Relaxed structures from a DFT study of interstitial N near the interface of HfO2/SiO2 on Si(001) (model 2)

They can include metastable forms and reference structures, such as a clean host or a free molecule. Learned potentials proposed many of the starting structures, and made any amorphous part.

A periodic cell (H4Hf33NO130Si122, net moment 1 μB), relaxed in r2SCAN:
290
Lattice="10.8885 0 0 0 10.8885 0 -0.2638 -0.329 39.0348" pbc="T T T"
O 7.937 7.987 0.189
O 2.64 2.583 0.34
O 2.732 8.061 0.251
Si 7.336 1.622 0.621
Si 1.636 6.893 0.593
Si 9.01 9.175 0.551
Si 1.548 1.427 0.703
Si 8.95 3.436 0.705
Si 6.821 6.884 0.669
Si 3.832 9.188 0.729
Si 3.724 3.711 0.797
Si 10.76 8.021 1.73
Si 5.444 2.517 1.842
Si 10.749 2.529 1.941
Si 8.007 5.235 1.895
Si 2.646 10.73 2.013
Si 8.074 10.757 2.032
Si 2.598 5.31 2.067
Si 5.352 8.033 2.076
Si 9.443 6.634 3.19
Si 4.068 1.2 3.296
Si 1.183 3.937 3.333
Si 6.675 3.913 3.31
Si 1.203 9.34 3.25
Si 9.5 1.148 3.378
Si 4.005 6.629 3.396
Si 6.682 9.434 3.393
Si 2.643 2.572 4.623
Si 8.096 8 4.62
Si 8.078 2.552 4.652
Si 5.347 5.248 4.719
Si 10.741 5.309 4.671
Si 2.586 8.009 4.653
Si 10.824 10.676 4.716
Si 5.326 10.753 4.752
Si 1.308 1.19 6.012
Si 9.408 3.924 6.033
Si 1.246 6.646 6.026
Si 6.73 6.641 6.012
Si 9.431 9.336 6.049
Si 3.943 9.359 6.045
Si 6.722 1.221 6.054
Si 3.969 3.909 6.059
Si 5.362 2.57 7.415
Si 10.81 2.552 7.356
Si 2.608 5.292 7.394
Si 8.061 5.285 7.398
Si 5.337 7.988 7.369
Si 10.793 7.987 7.409
Si 2.618 10.727 7.417
Si 8.066 10.721 7.394
Si 4.003 1.191 8.748
Si 9.441 1.204 8.734
Si 1.257 3.917 8.743
Si 6.699 9.341 8.738
Si 6.714 3.943 8.784
Si 3.977 6.646 8.766
Si 9.425 6.63 8.76
Si 1.253 9.357 8.773
Si 2.648 2.567 10.08
Si 8.123 2.592 10.12
Si 5.339 5.294 10.139
Si 10.769 5.261 10.11
Si 2.626 8.014 10.148
Si 8.063 7.988 10.112
Si 5.349 10.704 10.093
Si 10.744 10.695 10.107
Si 1.254 1.191 11.367
Si 6.75 1.179 11.39
Si 3.999 3.904 11.484
Si 1.216 6.628 11.46
Si 6.718 6.645 11.503
Si 9.386 9.341 11.512
Si 4.008 9.382 11.51
Si 9.46 3.948 11.562
Si 2.575 -0.109 12.768
Si 0.009 2.525 12.811
Si 5.429 2.503 12.765
Si 2.59 5.278 12.793
Si 8.024 10.748 12.843
Si 8.037 5.3 12.933
Si 10.73 7.95 12.866
Si 5.41 8.043 12.875
Si 9.481 1.189 14.121
Si 3.957 1.26 14.101
Si 3.993 6.633 14.099
Si 1.25 9.367 14.103
Si 6.712 3.818 14.248
Si 1.357 3.857 14.237
Si 6.655 9.49 14.33
Si 9.335 6.696 14.37
Si 4.945 4.907 15.328
Si 3.377 3.126 15.438
Si 10.527 4.933 15.392
Si 2.798 8.177 15.375
Si 10.64 10.547 15.448
Si 8.363 2.662 15.548
Si 4.865 10.55 15.553
Si 8.271 8.47 15.706
O 9.409 3.862 15.918
O 3.861 9.303 15.918
O 9.519 9.48 16.031
H 0.402 0.297 16.626
O 0.436 5.335 16.735
H 5.247 5.257 16.746
O 2.08 7.468 16.653
O 8.037 1.889 16.949
O 5.045 0.409 17.003
O 3.784 2.721 17.009
O 7.552 8.323 17.192
Si 1.182 6.478 17.537
Si 4.639 1.693 17.922
O 0.013 7.357 18.22
Si 7.596 1.46 18.451
O 7.552 10.711 18.522
O 6.075 2.074 18.617
O 2.131 5.638 18.555
Si 7.573 9.099 18.624
O 3.885 7.45 19.102
O 3.581 1.498 19.166
O 8.895 8.615 19.436
O 4.185 9.977 19.431
O 6.331 8.523 19.528
O 8.642 2.029 19.558
Si 10.342 7.904 19.619
Si 3.071 6.194 19.73
Si 4.759 8.55 19.902
Si 3.638 0.341 20.263
O 4.181 5.174 20.269
O 0.576 8.781 20.315
O 10.464 3.806 20.587
O 9.961 6.599 20.576
Si 9.645 2.396 20.816
O 6.789 5.793 20.789
O 2.022 6.574 20.937
O 2.228 -0.117 20.971
O 10.733 1.153 21.003
Si 5.419 5.116 21.308
O 4.578 0.707 21.511
O 4.258 8.377 21.456
O 5.57 3.565 21.699
Hf 8.264 6.709 21.716
Hf 1.956 8.519 21.744
O 6.984 10.486 21.744
Hf 0.251 5.246 21.837
Si 1.014 0.552 21.937
O 8.779 2.442 22.198
O 9.111 8.659 22.244
Si 5.69 0.235 22.542
O 6.826 7.966 22.649
Si 7.705 9.366 22.683
O 0.673 10.027 22.711
O 9.201 5.445 22.829
O 5.081 5.767 22.817
O 1.661 1.595 22.942
O 0.571 7.367 22.992
O 0.006 3.724 23.086
O 2.053 5.03 23.141
O 6.088 1.501 23.487
Hf 5.412 3.535 23.639
Hf 4.924 7.732 23.637
O 2.919 8.21 23.554
O 5.384 9.992 23.698
Hf 9.126 3.327 23.936
Hf 10.373 8.872 24.045
Hf 1.634 3.204 24.144
O 8.124 10.045 24.095
O 3.692 2.793 24.332
O 7.211 3.99 24.29
Hf 1.968 6.569 24.484
O 8.96 7.717 24.974
Hf 6.694 0.381 25.25
O -0.11 2.418 25.231
O 3.826 6.547 25.189
O 8.28 1.858 25.284
O 6.158 7.506 25.286
O 0.659 5.229 25.358
O 0.072 10.266 25.429
O 0.667 7.842 25.635
O 5.23 4.35 25.868
O 9.109 4.477 25.934
Hf 9.975 6.332 26.121
O 5.847 1.935 26.181
O 2.065 3.356 26.165
Hf 9.818 0.841 26.311
Hf 3.928 2.704 26.446
Hf 7.186 3.586 26.413
Hf 7.512 8.549 26.447
O 5.726 10.012 26.457
O 8.229 10.48 26.565
Hf 5.187 6.265 26.758
Hf 0.245 3.712 27.045
Hf 1.211 9.44 27.136
O 3.334 0.915 27.22
O 3.094 8.771 27.289
O 6.859 5.216 27.544
O 8.975 7.541 27.473
O 9.751 2.329 27.708
O 6.289 7.744 27.845
O 0.083 0.053 27.903
O -0.145 5.562 27.872
O 3.832 6.141 28.229
Hf 4.52 10.105 28.159
O 7.272 2.786 28.323
O 3.873 3.413 28.35
O 1.135 2.703 28.544
O 0.77 8.066 28.499
O 6.472 10.082 29.102
Hf 2.859 1.748 29.179
Hf 2.744 7.644 29.241
O 2.427 10.263 29.245
Hf 9.945 7.124 29.286
O 4.67 0.86 29.391
Hf 10.522 1.38 29.476
Hf 7.175 4.479 29.542
O 8.646 0.714 29.643
Hf 6.644 1.257 29.579
O 4.457 8.566 29.646
O 8.883 5.437 29.753
Hf 6.414 8.088 29.883
Hf 4.116 4.69 30.012
O 5.913 5.992 29.996
O 8.569 8.418 30.041
O 5.68 3.163 30.285
O 2.693 5.985 30.492
O 1.458 1.262 30.55
O 2.922 3.201 30.837
O 10.555 10.447 30.86
O -0.182 6.486 31.015
O 1.852 8.24 31.034
O 10.465 2.852 31.062
Hf 1.716 10.213 31.227
Hf 8.573 10.276 31.245
O 7.848 3.806 31.404
O 7.034 1.084 31.518
Hf 9.693 4.747 31.591
O 6.854 9.126 31.668
Hf 1.368 2.748 32.047
O 3.534 10.246 32.033
O 4.929 4.684 32.158
Hf 1.544 6.568 32.232
Hf 6.165 2.845 32.338
O 0.788 4.637 32.461
O 5.491 7.337 32.573
O 1.433 0.788 32.963
O 4.752 1.518 32.967
Si 4.744 5.98 33.144
Si 6.325 8.62 33.121
Si 4.368 -0.009 33.229
O 8.862 10.357 33.227
O 8.978 5.473 33.268
O 3.193 6.303 33.306
O 0.613 7.657 33.593
O 5.483 9.84 33.76
O 7.553 8.329 34.14
O 6.597 3.362 34.186
O 1.389 2.734 34.306
Si 1.79 1.066 34.544
O 5.52 5.75 34.526
O 3.265 -0.031 34.56
Si 8.598 9.534 34.596
Si 9.183 5.271 34.849
O 10.074 3.916 35.049
Si 0.074 7.712 35.099
Si 6.375 4.567 35.219
O 9.991 9.001 35.241
N 3.357 1.232 35.362
Si 0.693 3.644 35.517
O 10.014 6.469 35.512
O 0.741 0.425 35.595
O 1.571 4.955 35.743
O 7.816 5.127 35.684
O 7.873 10.348 35.816
O 1.354 7.584 36.121
O 5.497 4.238 36.532
Si 1.922 6.19 36.746
O 0.675 2.696 36.828
O 3.539 6.169 36.917
Si 0.205 1.142 36.959
O 9.493 1.069 37.055
Si 8.33 -0.039 37.282
Si 4.673 5.182 37.55
O 7.104 0.661 38.106
O 1.135 5.891 38.15
O 8.984 9.642 38.172
O 0.833 0.478 38.287
H 9.064 3.492 38.354
O 5.737 6.074 38.383
O 3.911 4.129 38.481
H 4.201 9.447 38.555

A periodic cell (H4Hf33NO130Si122, net moment 1 μB), relaxed in r2SCAN:
290
Lattice="10.8885 0 0 0 10.8885 0 -0.2638 -0.329 39.0348" pbc="T T T"
O 7.937 7.959 0.199
O 2.652 2.546 0.346
O 2.719 8.05 0.257
Si 7.326 1.601 0.63
Si 1.632 6.872 0.599
Si 9.005 9.153 0.555
Si 1.556 1.399 0.735
Si 8.948 3.415 0.711
Si 6.826 6.854 0.684
Si 3.827 9.168 0.736
Si 3.732 3.687 0.783
Si 10.758 8.003 1.735
Si 5.444 2.503 1.853
Si 10.751 2.513 1.949
Si 8.012 5.212 1.912
Si 2.655 10.706 2.038
Si 8.075 10.739 2.037
Si 2.607 5.289 2.06
Si 5.351 8.012 2.077
Si 9.445 6.617 3.2
Si 4.074 1.185 3.311
Si 1.19 3.922 3.335
Si 6.675 3.895 3.323
Si 1.201 9.318 3.261
Si 9.501 1.131 3.384
Si 4.005 6.608 3.4
Si 6.682 9.415 3.395
Si 2.644 2.557 4.632
Si 8.096 7.984 4.627
Si 8.08 2.533 4.661
Si 5.347 5.233 4.728
Si 10.748 5.294 4.677
Si 2.587 7.988 4.66
Si 10.824 10.659 4.724
Si 5.332 10.736 4.761
Si 1.308 1.175 6.018
Si 9.412 3.909 6.037
Si 1.249 6.63 6.036
Si 6.731 6.627 6.019
Si 3.945 9.343 6.05
Si 6.725 1.205 6.065
Si 3.969 3.894 6.068
Si 9.43 9.321 6.056
Si 10.811 2.538 7.362
Si 5.363 2.555 7.422
Si 2.609 5.277 7.404
Si 8.064 5.271 7.402
Si 5.338 7.974 7.376
Si 10.794 7.973 7.416
Si 2.62 10.712 7.421
Si 8.068 10.706 7.404
Si 9.443 1.191 8.742
Si 6.699 9.328 8.745
Si 4.003 1.177 8.754
Si 1.257 3.904 8.751
Si 6.716 3.931 8.79
Si 3.978 6.633 8.773
Si 9.426 6.617 8.766
Si 1.254 9.345 8.779
Si 2.649 2.555 10.086
Si 8.124 2.581 10.126
Si 10.77 5.249 10.117
Si 5.34 5.283 10.145
Si 8.063 7.976 10.118
Si 5.35 10.692 10.099
Si 10.746 10.684 10.114
Si 2.626 8.003 10.154
Si 1.254 1.181 11.374
Si 6.75 1.168 11.396
Si 4 3.893 11.49
Si 1.216 6.617 11.466
Si 6.718 6.635 11.509
Si 9.386 9.331 11.518
Si 4.008 9.371 11.516
Si 9.459 3.937 11.568
Si 0.009 2.516 12.818
Si 5.429 2.493 12.771
Si 2.591 5.268 12.798
Si 8.024 10.738 12.848
Si 2.576 10.771 12.774
Si 8.038 5.291 12.938
Si 10.73 7.94 12.872
Si 5.411 8.034 12.882
Si 9.48 1.181 14.126
Si 3.956 1.252 14.107
Si 3.993 6.624 14.105
Si 1.249 9.359 14.107
Si 1.356 3.85 14.243
Si 6.71 3.81 14.252
Si 6.654 9.483 14.336
Si 9.333 6.689 14.376
Si 4.945 4.897 15.334
Si 3.374 3.118 15.444
Si 10.526 4.927 15.399
Si 2.797 8.169 15.378
Si 10.64 10.539 15.453
Si 8.362 2.656 15.551
Si 4.863 10.544 15.561
Si 8.269 8.464 15.711
O 9.409 3.854 15.92
O 3.861 9.294 15.921
O 9.519 9.472 16.033
H 0.404 0.289 16.629
O 0.432 5.331 16.742
O 2.075 7.462 16.653
H 5.248 5.247 16.752
O 5.037 0.403 17.011
O 8.032 1.885 16.95
O 3.777 2.714 17.014
O 7.548 8.321 17.195
Si 1.174 6.477 17.543
Si 4.633 1.688 17.93
O 0.006 7.362 18.219
Si 7.592 1.46 18.455
O 7.546 10.711 18.521
O 6.071 2.073 18.618
O 2.123 5.643 18.564
Si 7.568 9.099 18.627
O 3.872 7.462 19.111
O 3.577 1.499 19.176
O 8.892 8.622 19.437
O 4.186 9.982 19.444
O 6.326 8.522 19.527
O 8.638 2.033 19.558
Si 10.338 7.909 19.62
Si 3.06 6.205 19.738
Si 4.756 8.554 19.914
Si 3.631 0.342 20.274
O 4.172 5.186 20.275
O 0.572 8.785 20.315
O 10.459 3.815 20.582
O 9.955 6.603 20.573
Si 9.643 2.406 20.814
O 6.782 5.82 20.78
O 2.011 6.582 20.945
O 2.219 -0.118 20.977
O 10.729 1.16 21.001
Si 5.419 5.134 21.303
O 4.567 0.707 21.526
O 4.265 8.378 21.469
O 5.585 3.581 21.678
Hf 8.261 6.716 21.721
O 6.975 10.473 21.725
Hf 0.247 5.258 21.836
Hf 1.939 8.526 21.759
Si 1.003 0.555 21.939
O 8.776 2.453 22.195
O 9.113 8.647 22.24
Si 5.698 0.237 22.537
O 6.834 7.974 22.678
Si 7.717 9.376 22.677
O 0.657 10.034 22.717
O 9.205 5.456 22.831
O 5.088 5.774 22.818
O 1.657 1.596 22.94
O 0.564 7.382 23.001
O 0.007 3.727 23.074
O 2.042 5.046 23.146
O 6.114 1.509 23.465
Hf 5.43 3.536 23.616
O 2.92 8.22 23.561
Hf 4.923 7.735 23.651
O 5.411 10.007 23.713
Hf 9.133 3.334 23.935
Hf 1.632 3.211 24.13
Hf 10.353 8.89 24.071
O 8.181 10.097 24.052
O 3.696 2.802 24.291
O 7.222 4.003 24.271
Hf 1.953 6.582 24.493
O 8.94 7.758 25.04
Hf 6.721 0.385 25.233
O -0.112 2.425 25.223
O 3.818 6.552 25.189
O 8.288 1.868 25.284
O 6.143 7.534 25.327
O 0.644 5.242 25.372
O 0.088 10.274 25.445
O 0.646 7.842 25.638
O 5.231 4.374 25.832
O 9.103 4.495 25.933
O 5.852 1.952 26.127
O 2.069 3.358 26.144
Hf 9.969 6.356 26.163
Hf 9.827 0.847 26.316
Hf 3.946 2.724 26.384
Hf 7.181 3.611 26.392
Hf 7.484 8.557 26.526
O 5.737 10.049 26.475
O 8.24 10.475 26.553
Hf 5.162 6.289 26.769
Hf 0.236 3.717 27.028
O 3.111 8.777 27.238
Hf 1.207 9.427 27.174
O 3.37 0.956 27.255
O 6.839 5.235 27.534
O 8.93 7.516 27.552
O 9.752 2.334 27.71
O 0.084 0.057 27.912
O -0.165 5.54 27.89
O 6.221 7.779 27.899
Hf 4.51 10.096 28.15
O 7.254 2.791 28.289
O 3.929 3.502 28.264
O 3.807 6.202 28.251
O 1.135 2.691 28.512
O 0.717 7.998 28.466
Hf 2.929 1.916 29.14
O 6.5 10.098 29.101
O 2.318 9.996 29.215
Hf 9.931 7.09 29.347
Hf 2.699 7.735 29.284
O 4.608 0.805 29.463
Hf 6.616 1.262 29.549
Hf 10.556 1.389 29.48
Hf 7.182 4.474 29.522
O 8.642 0.787 29.663
O 4.447 8.613 29.698
O 8.908 5.376 29.766
Hf 4.143 4.813 29.953
O 5.964 6.025 29.972
Hf 6.377 8.11 29.968
O 5.639 3.191 30.228
O 8.539 8.389 30.173
O 1.611 1.234 30.516
O 2.786 6.102 30.564
O 2.838 3.388 30.661
O 10.517 10.487 30.807
O -0.133 6.332 31.014
O 10.584 2.794 31.093
O 1.687 8.206 31.059
Hf 1.619 10.175 31.199
Hf 8.525 10.323 31.246
O 7.831 3.771 31.388
O 6.979 1.117 31.482
Hf 9.734 4.621 31.585
O 6.735 9.301 31.729
Hf 1.557 2.709 32.066
O 4.938 4.77 32.083
O 3.335 10.129 32.215
Hf 6.082 2.87 32.286
Hf 1.568 6.504 32.265
O 0.897 4.539 32.536
O 5.538 7.357 32.455
O 3.939 2.221 32.632
O 1.152 0.704 32.929
N 4.816 1.312 33.108
Si 4.784 6.027 33.099
Si 6.253 8.654 33.143
O 8.891 10.359 33.222
O 9.056 5.324 33.285
O 3.247 6.369 33.348
Si 4.085 -0.237 33.507
O 0.578 7.563 33.604
O 5.237 9.623 33.965
O 6.496 3.355 34.139
O 7.51 8.377 34.125
O 5.643 5.82 34.448
Si 1.603 0.865 34.47
O 1.613 2.555 34.462
Si 8.604 9.529 34.584
O 3.04 0.158 34.701
Si 9.262 5.115 34.859
O 10.206 3.786 35.042
Si 0.045 7.619 35.107
Si 6.387 4.575 35.169
O 9.954 8.905 35.236
O 10.03 6.348 35.541
Si 0.814 3.532 35.571
O 0.627 0.392 35.652
O 7.877 4.952 35.667
O 1.651 4.872 35.78
O 7.914 10.376 35.806
O 1.337 7.523 36.119
O 5.467 4.28 36.461
Si 1.93 6.149 36.761
O 0.716 2.646 36.921
Si 0.174 1.119 37.038
O 3.544 6.182 36.958
O 9.464 1.091 37.162
Si 8.314 -0.048 37.301
Si 4.677 5.17 37.546
O 7.066 0.628 38.115
O 1.136 5.856 38.161
O 8.961 9.614 38.168
O 0.823 0.417 38.336
H 9.057 3.496 38.367
O 3.933 4.074 38.449
O 5.756 6.023 38.395
H 4.191 9.432 38.561

A periodic cell (H4Hf33NO130Si122, charge +1), relaxed in r2SCAN:
290
Lattice="10.8885 0 0 0 10.8885 0 -0.2638 -0.329 39.0348" pbc="T T T"
O 7.925 7.951 0.217
O 2.718 8.053 0.27
O 2.646 2.536 0.375
Si 8.994 9.148 0.545
Si 7.331 1.603 0.617
Si 1.629 6.875 0.587
Si 1.552 1.385 0.742
Si 8.952 3.418 0.698
Si 6.808 6.848 0.679
Si 3.826 9.173 0.731
Si 3.72 3.685 0.79
Si 10.754 8.003 1.741
Si 5.446 2.498 1.856
Si 8.008 5.208 1.909
Si 10.745 2.514 1.953
Si 8.071 10.74 2.037
Si 2.596 5.293 2.067
Si 5.343 8.014 2.084
Si 2.657 10.7 2.053
Si 9.44 6.615 3.194
Si 4.075 1.185 3.311
Si 1.185 3.921 3.333
Si 6.673 3.895 3.32
Si 1.196 9.317 3.263
Si 9.494 1.131 3.382
Si 3.997 6.61 3.399
Si 6.68 9.414 3.39
Si 2.642 2.557 4.637
Si 8.094 7.982 4.631
Si 8.075 2.535 4.668
Si 5.345 5.233 4.729
Si 10.742 5.295 4.681
Si 2.58 7.99 4.67
Si 10.819 10.661 4.728
Si 5.333 10.737 4.768
Si 1.304 1.176 6.017
Si 9.408 3.911 6.037
Si 1.242 6.629 6.036
Si 6.726 6.627 6.018
Si 3.942 9.345 6.049
Si 6.722 1.206 6.067
Si 3.966 3.896 6.066
Si 9.427 9.322 6.055
Si 10.808 2.541 7.369
Si 5.359 2.558 7.428
Si 2.606 5.279 7.41
Si 8.06 5.274 7.408
Si 5.336 7.976 7.382
Si 10.789 7.975 7.424
Si 2.616 10.714 7.426
Si 8.067 10.707 7.411
Si 9.44 1.194 8.743
Si 6.697 9.33 8.746
Si 3.999 1.18 8.754
Si 1.253 3.907 8.752
Si 6.714 3.932 8.79
Si 3.975 6.636 8.774
Si 9.421 6.619 8.768
Si 1.252 9.346 8.779
Si 2.646 2.559 10.093
Si 8.121 2.583 10.133
Si 5.34 5.287 10.15
Si 10.768 5.252 10.124
Si 8.059 7.979 10.128
Si 5.348 10.696 10.105
Si 10.745 10.687 10.12
Si 2.623 8.005 10.16
Si 1.252 1.186 11.375
Si 6.745 1.172 11.398
Si 3.998 3.899 11.489
Si 1.213 6.622 11.469
Si 6.714 6.638 11.513
Si 9.384 9.336 11.518
Si 4.005 9.375 11.515
Si 9.455 3.94 11.57
Si 0.006 2.518 12.825
Si 5.427 2.5 12.778
Si 2.589 5.273 12.804
Si 2.575 10.776 12.78
Si 8.036 5.296 12.947
Si 10.728 7.946 12.879
Si 5.405 8.039 12.89
Si 8.021 10.743 12.856
Si 9.479 1.184 14.129
Si 3.954 1.256 14.106
Si 3.989 6.628 14.109
Si 1.247 9.367 14.107
Si 1.361 3.849 14.241
Si 6.71 3.817 14.256
Si 6.652 9.486 14.335
Si 9.332 6.694 14.377
Si 4.948 4.908 15.342
Si 10.529 4.929 15.402
Si 2.79 8.173 15.389
Si 3.381 3.125 15.452
Si 10.641 10.545 15.462
Si 8.36 2.657 15.561
Si 4.861 10.549 15.57
Si 8.268 8.468 15.721
O 9.409 3.858 15.91
O 3.858 9.299 15.915
O 9.52 9.475 16.024
H 0.404 0.296 16.637
O 0.448 5.326 16.732
O 2.055 7.473 16.651
H 5.253 5.261 16.757
O 8.029 1.885 16.949
O 5.035 0.417 17.005
O 3.787 2.724 17.012
O 7.543 8.325 17.191
Si 1.174 6.474 17.553
Si 4.635 1.697 17.94
O -0.007 7.339 18.221
Si 7.595 1.46 18.463
O 2.143 5.639 18.548
O 7.54 10.713 18.508
O 6.075 2.08 18.616
Si 7.567 9.102 18.632
O 3.866 7.476 19.085
O 3.572 1.508 19.17
O 8.899 8.632 19.42
O 4.192 9.996 19.42
O 6.322 8.522 19.515
O 8.649 2.03 19.551
Si 10.335 7.906 19.626
Si 3.074 6.211 19.728
Si 4.75 8.563 19.896
Si 3.632 0.345 20.267
O 4.201 5.205 20.251
O 0.579 8.785 20.297
O 10.457 3.825 20.563
O 9.949 6.607 20.582
Si 9.65 2.415 20.814
O 6.808 5.814 20.784
O 2.018 6.581 20.926
O 2.222 -0.116 20.965
O 10.74 1.173 21.002
Si 5.434 5.14 21.297
O 4.255 8.387 21.446
O 4.578 0.713 21.507
O 5.583 3.585 21.669
Hf 1.945 8.527 21.748
O 6.985 10.477 21.713
Hf 0.258 5.251 21.835
Hf 8.272 6.706 21.752
Si 1.014 0.561 21.938
O 8.772 2.461 22.185
O 9.118 8.652 22.231
Si 5.703 0.237 22.523
O 6.835 7.977 22.659
Si 7.72 9.376 22.666
O 0.663 10.035 22.704
O 5.093 5.785 22.805
O 1.681 1.588 22.943
O 9.232 5.444 22.852
O 0.024 3.696 23.044
O 0.572 7.383 22.984
O 2.045 5.047 23.13
O 6.118 1.508 23.45
O 2.923 8.221 23.546
Hf 5.44 3.532 23.608
Hf 4.926 7.744 23.637
O 5.406 10.005 23.691
Hf 9.147 3.339 23.927
Hf 1.643 3.213 24.125
Hf 10.373 8.894 24.061
O 8.166 10.084 24.055
O 3.702 2.818 24.289
O 7.231 4.006 24.26
Hf 1.959 6.585 24.481
O 8.948 7.746 24.994
Hf 6.724 0.396 25.223
O -0.103 2.428 25.218
O 3.82 6.559 25.184
O 8.293 1.875 25.277
O 0.644 5.235 25.338
O 6.15 7.534 25.295
O 0.094 10.275 25.442
O 0.654 7.841 25.622
O 5.245 4.389 25.828
O 9.111 4.491 25.923
O 5.851 1.968 26.1
O 2.075 3.373 26.141
Hf 9.978 6.355 26.13
Hf 9.834 0.851 26.314
Hf 3.952 2.745 26.385
Hf 7.189 3.609 26.38
Hf 7.513 8.565 26.465
O 5.743 10.057 26.455
O 8.248 10.484 26.543
Hf 5.172 6.3 26.75
Hf 0.235 3.722 27.015
O 3.375 0.974 27.243
O 3.128 8.8 27.23
Hf 1.223 9.448 27.183
O 6.861 5.247 27.521
O 8.961 7.541 27.507
O 9.743 2.344 27.706
O 0.08 0.071 27.912
O -0.153 5.556 27.861
O 6.265 7.787 27.851
Hf 4.513 10.137 28.128
O 7.232 2.796 28.285
O 3.948 3.516 28.267
O 3.84 6.218 28.257
O 1.129 2.705 28.502
O 0.754 8.005 28.466
Hf 2.916 1.935 29.138
O 6.508 10.145 29.085
O 2.321 10.023 29.199
Hf 9.956 7.108 29.305
Hf 2.734 7.757 29.29
O 4.606 0.842 29.454
Hf 10.547 1.416 29.486
Hf 7.207 4.51 29.481
Hf 6.601 1.291 29.585
O 8.625 0.839 29.722
O 8.93 5.405 29.745
O 4.481 8.642 29.664
Hf 6.419 8.138 29.885
Hf 4.163 4.823 29.957
O 5.999 6.057 29.986
O 8.574 8.421 30.109
O 5.671 3.239 30.252
O 1.6 1.26 30.522
O 2.855 3.399 30.644
O 2.827 6.125 30.582
O 10.516 10.486 30.777
O -0.108 6.381 30.993
O 10.573 2.83 31.061
O 1.752 8.235 31.079
Hf 1.619 10.201 31.201
Hf 8.545 10.309 31.231
O 7.902 3.78 31.345
O 6.928 1.134 31.549
Hf 9.782 4.664 31.57
O 6.774 9.221 31.686
Hf 1.558 2.726 32.083
O 4.992 4.777 32.127
O 3.38 10.245 32.13
Hf 6.245 2.975 32.276
Hf 1.582 6.525 32.262
O 0.877 4.569 32.524
O 5.397 7.426 32.603
O 1.086 0.663 32.932
N 4.598 1.62 32.926
O 3.475 2.321 32.915
Si 6.221 8.717 33.132
Si 4.751 6.019 33.166
O 8.878 10.347 33.209
O 9.043 5.295 33.288
Si 4.126 -0.039 33.392
O 3.194 6.256 33.408
O 0.58 7.598 33.591
O 5.34 9.889 33.842
O 7.455 8.402 34.141
O 6.555 3.331 34.187
Si 1.598 0.861 34.448
O 1.472 2.542 34.477
O 5.607 5.781 34.51
O 3.083 0.236 34.629
Si 8.579 9.529 34.574
Si 9.235 5.13 34.87
O 10.134 3.788 35.126
Si 0.037 7.635 35.089
Si 6.388 4.554 35.21
O 9.93 8.91 35.234
O 10.025 6.363 35.52
Si 0.749 3.515 35.608
O 0.698 0.34 35.684
O 7.856 5.006 35.7
O 1.609 4.846 35.801
O 7.903 10.389 35.799
O 1.327 7.519 36.111
O 5.476 4.236 36.509
Si 1.909 6.138 36.741
O 3.525 6.161 36.947
Si 0.201 1.078 37.04
O 0.704 2.62 36.96
O 9.489 1.058 37.167
Si 8.318 -0.054 37.286
Si 4.659 5.158 37.542
O 7.076 0.629 38.114
O 1.126 5.865 38.161
O 8.943 9.598 38.163
O 0.828 0.384 38.361
H 9.068 3.495 38.356
O 5.723 6.027 38.404
O 3.907 4.079 38.465
H 4.19 9.439 38.56
